When a Ga atom (neighbours O at 1.80, 1.83, 1.89 and 1.93 Å; nearest metal Ga at 3.06 Å; 4.47 Å from the defect) at interstitial H (charge 0; as H on metal; nearest metals Ga at 2.2 Å, In at 2.8 Å, Ga at 2.8 Å, Ga at 3.0 Å and Ga at 3.1 Å) in amorphous In-Ga oxide (In:Ga = 1:5) is calculated with HSE06 on r²SCAN geometries (remark: a learned potential made the glass; the structure isn't a minimum in HSE06; this form is never the stable one in HSE06), the s contribution to the local spin moment in the PAW sphere is 0.001 electrons, the p-orbital spin population in the atom's PAW sphere is 0.003 electrons and the net spin of d character in the atom's projector augmented-wave sphere is 0.001 electrons. When the C–Cr pair (neutral atoms, isolated) (lowest-energy electronic solution found, head-on encounter, energy as E$_{CM}$) is calculated with scalar-relativistic ωB97M-V (remark: not checked against measurements), the distance of closest approach at 1 eV is 1.226 angstrom, the distance of closest approach at 3 eV is 1.169 angstrom, the distance of closest approach at 10 eV is 1.050 angstrom, the distance of closest approach at 30 eV is 0.894 angstrom, the distance of closest approach at 100 eV is 0.703 angstrom and the distance of closest approach at 300 eV is 0.522 angstrom. When the reaction Al(CH3)* + F* + CH4(g) → Al(CH3)2* + HF(g) at a top Al atom (originally bonded to 3 F and 3 O) on fluorinated α-Al2O3(0001), with 10.2 F per nm² (in a rebuilt form of the surface, 1.37 nm² cell) is calculated with r²SCAN+rVV10 (remark: not checked against measurements; a state may be metastable; the starting site has a lower form; the surface has many rebuilt forms, and lower ones may exist), the ligand uptake energy (negative = exothermic) is 3.20 eV. When an isolated slab with 6 metal-atom layers built from bulk antipolar Pbca Hf$_{0.5}$Zr$_{0.5}$O$_{2}$ in the (100) orientation (top and bottom each with 2 NH instead of O per 27 Å² cell, alternating atomic layers of Hf and Zr, (hkl) in the 10.0 × 5.2 × 5.1 Å setting) is calculated with PBEsol on r²SCAN+rVV10 geometries (remark: not checked against measurements), the surface energy per unit area (mean of both faces, relative to the crystal and free NH3 and H2O at 0 K) is 2.78 J m-2, the energy above the monoclinic bulk (space group P21/c), with NH$_{3}$ and H$_{2}$O referenced to the free molecules at 0 K is 806.9 meV per cation, the relative energy of the parent bulk polymorph, referenced to bulk monoclinic P21/c is 40.9 meV per cation and the formation energy per NH replacing one O of the pristine slab, using NH$_{3}$ and producing H$_{2}$O (negative if favorable) is 0.784 eV. We ran PBEsol on r²SCAN geometries on vacancy-mediated migration of Ag in zirconium in No. 194 (occupying the Zr lattice site, associated with a missing Zr atom) (remark: the same calculation in r2SCAN missed its lab check on differences between solutes) and found that its activation energy of diffusion with equilibrium vacancies is 2.95 eV and its Q at fixed vacancy concentration is 0.77 eV. When an O atom (bonded to 2 In and 1 Ga at 1.85 to 2.12 Å) in InGaZnO$_{4}$ in a low-density amorphous state at 4.75 g/cm³ (undefected host, quenched structure no. 8) is calculated with r²SCAN with semicore states (remark: such values missed their lab check; a learned potential made the glass), the C_Q(¹⁷O) is 5.12 MHz. When an O atom (in a molecule with no bond to the surface; bonded to H and S; donating an H bond to O) of intact adsorbed MeSO3H on α-cristobalite SiO$_{2}$(101) surface with 4.9 single silanol groups per nm² (surface concentration Γ = 0.61 nm⁻²) is calculated with HSE06 ΔSCF on r²SCAN+rVV10 geometries (remark: its lab check passed, but had no case like this), the O 1s BE (vs. E$_{vac}$ of the adsorbate-free surface, one-point calibration to experiment) is 539.21 eV and the ΔBE(O 1s) vs. the substrate peak is 1.26 eV. When the reaction H$_{2}$O$_{2}$ + GeH(GeH$_{3}$)$_{3}$ → H$_{2}$O + GeH(GeH$_{3}$)$_{2}$(OGeH$_{3}$) in aqueous solution (undissociated solutes at 1 mol L⁻¹ in pure water, no explicit solvent molecules) is calculated with DLPNO-CCSD(T)/CBS//B3LYP-D4 plus ωB97M-V/SMD solvation (remark: checked against only a few measurements), the Δ$_{r}$G(25 °C) is -340.9 kJ/mol. When the Σ9 (114)[1-10] symmetric tilt grain boundary in fcc Ir is calculated with r2SCAN meta-GGA (remark: a lower structure may exist), the closest Ir-Ir approach is 2.56 angstrom. We ran rev-vdW-DF2//r²SCAN+rVV10 on SiHMe3 adsorbed on fluorinated β-Ga2O3(010), with 2.9 terminal F and 8.7 bridging F per nm² (coverage 0.73 per nm², intact) (remark: not checked against measurements; the surface is metastable, as it has a lower form; at best metastable, as a reacted form is lower in r2SCAN+rVV10) and found that its adsorption energy (negative if bound) is -1.04 eV. When monoclinic HfO$_{2}$ (P21/c) alloyed with Gd and Nb at 12.5% and 12.5% of the metal sites, respectively (0 GPa, Hf$_{24}$Gd$_{4}$Nb$_{4}$O$_{64}$ quasirandom supercell, single configuration) is calculated with r²SCAN+rVV10 (remark: not checked against measurements), the Hill average of the bulk modulus, K$_{H}$ is 159 GPa and the shear modulus (Voigt–Reuss–Hill average) is 93 GPa. When a short-circuited Pt(111)/wurtzite Al$_{0.67}$Sc$_{0.33}$N(0001)/Pt(111) capacitor (8 cation planes thick, ordered alloy with zigzag chains of the rarer cation, fcc Pt strained to fit the film, abrupt single-domain model, with 2/3 N added for each outermost cation at its top interface, polarized away from the top interface) is calculated with TASK on r²SCAN+rVV10 geometries (remark: the same calculation in HSE06 missed its lab check; an electrode reconstructed), the conduction-band offset from the electrode Fermi level (P away from the interface) is 2.84 eV, the electron barrier height for polarization directed toward the interface is 2.64 eV, the hole Schottky barrier height with polarization pointing away from the interface is 1.07 eV and the depth of the valence-band maximum below the electrode Fermi level (P toward the interface) is 1.27 eV. When the N–Kr pair (neutral atoms, isolated) (lowest state found, φ defined by V(r) = (Z_1Z_2e²/4πε_0r)φ(r)) is calculated with scalar-relativistic r²SCAN (remark: not checked against measurements), the screening function φ(1.5 Å) is 0.00213, the screening function φ(1.6 Å) is 0.00171, the screening function φ(1.8 Å) is 0.00136, the screening function φ(2 Å) is 0.00107, the screening function φ(2.2 Å) is 0.000623 and the screening function φ(2.4 Å) is 0.000345. When the gas-phase dissociative electron attachment e⁻ + CNMe → CN + CH3⁻ (parent molecule: methyl isocyanide) is calculated with ωB97M-V//ωB97X-D3(BJ) (remark: not checked against measurements; unsure, as CCSD(T) disagrees), the reaction threshold energy from thermochemistry at 0 K is 4.51 eV. When the reaction Si-H + NH3 → Si-NH2 + H2 of one molecule with one Si-H bond in amorphous SiCN:H with a hydrogen content of 21 at.% (simulation cell Si$_{46}$N$_{32}$C$_{26}$H$_{28}$) (at one Si–H bond of length 1.49 Å chosen for a low saddle-point energy, with nearest neighbours 1 H and 3 C for the attacked atom and 1 Si for the leaving atom) is calculated with r²SCAN+rVV10 (remark: barely checked against measurements; the glass is a bond-switching model; other bonds change too; this glass's gap and easiest reactions may be those of defects; probably about 0.2 eV too low, to judge by coupled cluster on molecules; the highest of 2 saddles), the transition state energy E$_{TS}$ (referenced to the free gas and pristine glass) is 0.89 eV and the energy barrier relative to the most stable pre-reaction complex at the bond is 1.30 eV. We ran PBE0-D3(BJ)/SMD//B3LYP-D4 with no outer waters on the aqueous conversion of [Fe(C2H4NO2)2(H2O)2]⁺ (octahedral, sextet, ligand bound by 2 amine N and 2 carboxyl O) to [Fe(C2H4NO2)(C2H5NO2)(OH)(H2O)2]⁺ (octahedral, sextet, ligand bound by 1 amine N and 2 carboxyl O, protonated at amine N) (balanced by liquid water; ligand, in any protonation state: glycinate) (remark: not checked against measurements) and found that its standard Gibbs free energy change at 25 °C is 10.6 kJ/mol.